Simulation summary

Ni<sub>2</sub>Ge(BO<sub>3</sub>)<sub>2</sub> [R-3, rhombohedral] by r²SCAN+U+rVV10 -> effective hole mass parallel to the ab plane 3.6 mₑ, hole effective mass along [001] 6.9 mₑ
potassium erbium thulium selenide (K<sub>3</sub>ErTm<sub>2</sub>Se<sub>6</sub>) [C2/m, monoclinic] by r²SCAN+rVV10 -> hole effective mass along the b axis 0.50 mₑ, m*<sub>h</sub>,a 0.50 mₑ, m<sub>h</sub>* (⊥ ab plane) 3.1 mₑ